{"compound": "ZrRuSn", "space_group": "P4/nmm", "method": "r²SCAN", "nearest neighbours (Ru–Sn) [Å]": 2.75, "nearest neighbours (Zr–Ru) [Å]": 2.78}